Calculated properties

crystal & space group & theory & remark & formation energy [eV/atom] \\
\hline
Fe2CoPt & Pmm2 & MACE-MPA-0 (machine-learned potential) & doubtful: it relaxed to a cell whose proportions differ from the given one's by over 8% & -0.09 \\
Sc6Se2Te7 & C2/m & r2SCAN+D3(BJ) & - & -1.51 \\
Co3Pt3Ni2 & R3m & DFT (PBEsol) & doubtful: it includes the strain energy of another functional's geometry & 0.06 \\
tetragonal CuMn2InTe4 & I-42m, tetragonal & MACE-MPA-0 (machine-learned potential) & - & -0.24 \\